First-principles data

| compound | space group | case | theory | remark | result |
|---|---|---|---|---|---|
| IrCu6 | R-3m | +0.5% uniaxial strain along [0001] | PET-MAD-S 1.6 (machine-learned potential) | - | volume per atom 12.1 Å^3/atom |
| Mn2BeSe2Te | P3m1, no. 156 | - | MACE-MPA-0 (machine-learned potential) | not the ground state | softest optical mode frequency at q = 0 (negative if unstable) 39.70 cm-1 |
| TaP | Fm-3m | - | PET-OMAD-S (machine-learned potential) | - | GH 63.92 GPa; Hill-averaged Young's modulus 172.9 GPa; C11 401.1 GPa; C12 92.30 GPa; C44 32.01 GPa; Poisson's ratio (Hill) 0.352 |
| Mg2TlAl2 | P2/m | - | HSE06 | - | theoretical bandgap 0.00 eV |